DFT-r2SCAN gives Si on C's site near the interface of SiO2 on 4H-SiC(11-20) (6.8 Å into the 4H-SiC from interface 2, at a site bonded to 4 Si) (remark: one site in one model; shallow levels aren't counted) a stable charge state in the p-type limit (EF at the top of the 4H-SiC valence band) of 1 e and a q(EF = EC), 4H-SiC of 0.00 e.